DFT results

## La2CuTiO6 in P21/c
r2SCAN and HSE06 results
wavenumber of the most intense infrared band: 186 cm⁻¹
absolute infrared intensity of the most intense band: 1513 km/mol
total infrared absorption intensity: 12271 km/mol
ω<sub>LO</sub>,max: 699 cm⁻¹

## barium silver indium fluoride (BaAgInF<sub>6</sub>) in P312, no. 149
r2SCAN results
remark: has imaginary modes; without LO-TO splitting
maximum zone-center phonon frequency (no LO-TO splitting): 489 cm⁻¹

## TeSe<sub>5</sub> in C2, no. 5
r2SCAN+rVV10 and r2SCAN results
piezoelectric stress coefficient e<sub>33</sub> maximized over crystal orientation: 0.99 C/m²
max. longitudinal piezo coefficient d: 80.1 pC/N
highest shear-mode piezoelectric charge coefficient: 140 pC/N
hydrostatic d coefficient magnitude: 12.0 pC/N
maximum longitudinal piezoelectric voltage coefficient: 347 mV m/N
maximum k_t²: 23.6 %

## nickel indium oxide (NiInO<sub>3</sub>) in R3c, no. 161
r2SCAN+U results
remark: has imaginary modes
most imaginary phonon frequency: -243 cm⁻¹